Computed values

According to HISS, a carbon atom occupying an aluminum lattice site in wurtzite AlN (net spin 1 μB at charge -2 and 0 μB at charge -3, in a metastable form at charge -3) (remark: it has rearranged away from the named sites; one charge is never the lowest (negative U)) has a total mass-weighted distortion ΔQ (-2/-3) of 6.68 amu^½ Å and a largest atomic displacement between the -2 and -3 charge states of 1.37 Å.